DFT results

1. BiFr3, slab cut parallel to the (110) plane, approximately 10 Å thick, with Li on the outermost Fr sites: r2SCAN meta-GGA E_vac − EF 2.9 eV
2. (110) AgGa5Mg4 surface in P4/mmm, 8.4 Å slab: r2SCAN meta-GGA E_vac − EF 3.9 eV